Simulation summary

[HSE06 on r²SCAN geometries] Ir_i in amorphous Si2N2O, defect charge 0, energetically preferred site of each cell, arithmetic mean over cells (remark: not checked against measurements; a learned potential made the glass; the guest binds to a flaw of the glass in some cells): formation energy with μ_Ir set to the energy of an isolated Ir atom = -4.21 eV
[RPBE on rescaled r²SCAN geometries] TiN (space group #225), point defect C(i), minimum-energy position, for CH4 decomposing to dissolved C and free H2 (remark: not checked against measurements): E_sol (no ZPE) = 6.74 eV, E_sol incl. r2SCAN ZPE = 6.21 eV